{"formula": "Cs2SrPbF6", "sg": "Pc, no. 7", "xc": "r²SCAN", "density [g/cm³]": 5.14, "cohesive energy [eV/atom]": 4.31}
{"formula": "Cs2PdTeSe", "sg": "Imm2, no. 44", "xc": "r2SCAN+rVV10", "density [g/cm³]": 5.53, "energy above competing phases [meV/atom]": 12, "cohesive energy [eV/atom]": 3.26}
{"formula": "AcAlI", "sg": "P-3m1, no. 164", "xc": "r2SCAN+rVV10", "density [g/cm³]": 5.84, "energy above competing phases [meV/atom]": -11, "cohesive energy [eV/atom]": 4.11, "states at Fermi level [per eV per atom]": 0.32}
{"formula": "La2AcIn", "sg": "P4/mmm", "xc": "r2SCAN+rVV10", "density [g/cm³]": 7.63, "energy above competing phases [meV/atom]": 27, "cohesive energy [eV/atom]": 4.09, "states at Fermi level [per eV per atom]": 1.04}
{"formula": "SrHgTi2O6", "sg": "P42/nmc, no. 137", "xc": "r²SCAN", "density [g/cm³]": 6.86, "energy above competing phases [meV/atom]": 37, "cohesive energy [eV/atom]": 5.64}
{"formula": "BaPtSn", "sg": "P213, no. 198", "xc": "r²SCAN", "density [g/cm³]": 8.21, "energy above competing phases [meV/atom]": -92, "cohesive energy [eV/atom]": 4.62, "states at Fermi level [per eV per atom]": 0.20}
{"formula": "Ti2GeN4", "sg": "Fd-3m, no. 227", "xc": "r²SCAN", "density [g/cm³]": 5.08, "cohesive energy [eV/atom]": 5.75, "states at Fermi level [per eV per atom]": 0.06}
{"formula": "Ag2PtBr6", "sg": "P-3", "xc": "r2SCAN+rVV10", "density [g/cm³]": 6.48, "cohesive energy [eV/atom]": 2.73}
{"formula": "Nb3Ga2", "sg": "P4/mbm, no. 127", "xc": "r2SCAN+rVV10", "density [g/cm³]": 8.36, "energy above competing phases [meV/atom]": -35, "cohesive energy [eV/atom]": 5.74, "states at Fermi level [per eV per atom]": 0.36}
{"formula": "ZrGa", "sg": "I41/amd", "xc": "r²SCAN", "density [g/cm³]": 6.96, "energy above competing phases [meV/atom]": -53, "cohesive energy [eV/atom]": 4.99, "states at Fermi level [per eV per atom]": 0.47}
{"formula": "K2Au3In", "sg": "Pmma, no. 51", "xc": "r²SCAN", "density [g/cm³]": 7.86, "energy above competing phases [meV/atom]": -26, "cohesive energy [eV/atom]": 2.79, "states at Fermi level [per eV per atom]": 0.11}
{"formula": "YSeI", "sg": "Pmmn", "xc": "r2SCAN+rVV10", "density [g/cm³]": 4.65, "energy above competing phases [meV/atom]": -10, "cohesive energy [eV/atom]": 4.78}
{"formula": "La5ScAl2", "sg": "Amm2, no. 38", "xc": "PBEsol", "density [g/cm³]": 5.93, "states at Fermi level [per eV per atom]": 1.33}
{"formula": "Sr2NbSbO6", "sg": "R3, no. 146", "xc": "r²SCAN", "density [g/cm³]": 5.05, "cohesive energy [eV/atom]": 5.65}
{"formula": "AgNbMoO6", "sg": "P21, no. 4", "xc": "r²SCAN", "density [g/cm³]": 5.66, "energy above competing phases [meV/atom]": 25, "cohesive energy [eV/atom]": 5.63}
{"formula": "Ca4Ir7As6", "sg": "Im-3m, no. 229", "xc": "r²SCAN", "density [g/cm³]": 11.19, "cohesive energy [eV/atom]": 5.18, "states at Fermi level [per eV per atom]": 0.45}